First-principles data

Crystal, Symmetry, Case, Theory, Result
Cd5 Cs4 Mg1 Te8, I222, -, r²SCAN+rVV10, ΔE_f -0.93 eV atom⁻¹
Sb1 Sc3 Se6, C2/m, -, r²SCAN+rVV10, ΔE_f -1.50 eV atom⁻¹
Ta1 Te2, C2/m, -, r²SCAN+D4, modulus of elasticity in shear 24 GPa; modulus of elasticity 60 GPa
In1 Li1 N1, P63/mmc, -, r2SCAN meta-GGA, net magnetization 0.00 μB/atom
Li3Sb(OH)6F2, R-3m, -, HSE06 hybrid DFT, theoretical bandgap energy 5.91 eV
CuTi5TaO13, Cm, (010) surface, r2SCAN meta-GGA, surface formation energy 0.79 J/m²
Hf6 Mo2 Re6 W3 Zn1, R-3m, pair: Re W, a learned potential, "ML-potential energy change for the most favourable interchange of two atoms (ML-relaxed cells, not DFT-relaxed) -0.14 eV; MLIP energy of the most stable alternative ordering relative to the crystal (smallest cells, or any cell if clearly below the crystal, relaxed with the MLIP but not DFT) -8 meV/atom"
CoAlTe, C2/m, -, r²SCAN+rVV10, average volume per atom 22.1 A^3/atom
Al5 Bi1 La12 Mg3 Se27, P1, -, r2SCAN meta-GGA, ρ_calc 5.49 g cm⁻³; E_compound − E_competing phases 29 meV/atom; cohesive energy 4.80 eV atom⁻¹
Sr2Mg3Se5, R-3m, (10-17) surface, r²SCAN+rVV10, surface formation energy 0.54 J/m²
La2Au3Al, Pmm2, -, r2SCAN meta-GGA, theoretical bandgap energy 0.00 eV
Ba4 Mn5 O18 Rb2 Te1, P-3m1, -, r²SCAN+U, ρ_calc 5.43 g cm⁻³; E_compound − E_competing phases 34 meV/atom